Computed values

LAK on r²SCAN geometries run on low-density a-InGaZnO4 model with ρ = 4.75 g·cm⁻³, O atom (bonded to 3 In and 1 Zn; 3.19 Å from the defect) at interstitial H (charge -1; as a hydroxyl; nearest metals In at 2.7 Å, In at 2.8 Å, In at 2.8 Å, Ga at 2.8 Å and Ga at 2.9 Å) (remark: such values missed their lab check; a learned potential made the glass; it may ionize in a larger cell; metals trap two of the electrons, and in HSE06 such forms are almost never as stable as charge +1; includes a lasting rearrangement of the glass) finished: electric quadrupole coupling constant C_Q of the O-17 nucleus = 2.57 MHz
HSE06 on r²SCAN geometries run on amorphous In-Ga-Zn-O (In:Ga:Zn = 1:3:6), O atom (bonded to 1 Ga and 3 Zn; 2.34 Å from the defect) at interstitial H (charge -1; as a hydroxyl; nearest metals Zn at 2.4 Å, Ga at 2.4 Å, Zn at 2.6 Å, Ga at 2.9 Å and Zn at 3.2 Å) (remark: such values missed their lab check; a learned potential made the glass; it may ionize in a larger cell; metals trap two of the electrons, and in HSE06 such forms are almost never as stable as charge +1) finished: electric quadrupole coupling constant C_Q of the O-17 nucleus = -2.33 MHz
r²SCAN run on amorphous In-Ga-Zn-O (In:Ga:Zn = 1:1:4), O atom (bonded to 1 Ga and 2 Zn; 3.30 Å from the defect) at interstitial H (charge -1; as a hydroxyl; nearest metals Zn at 2.2 Å, Zn at 2.4 Å, Zn at 2.4 Å, Ga at 2.6 Å and In at 2.9 Å) (remark: such values missed their lab check; a learned potential made the glass; it may ionize in a larger cell; metals trap two of the electrons, and in HSE06 such forms are almost never as stable as charge +1; the sign means little, as η is near 1) finished: electric quadrupole coupling constant C_Q of the O-17 nucleus = 3.86 MHz, EFG tensor asymmetry = 0.96
r²SCAN run on In2O3 in the amorphous state, O atom (bonded to 4 In at 2.10 to 2.30 Å), non-defective cell, melt-quench realization 4 (remark: such values missed their lab check; a learned potential made the glass) finished: electric quadrupole coupling constant C_Q of the O-17 nucleus = 2.16 MHz, EFG tensor asymmetry = 0.22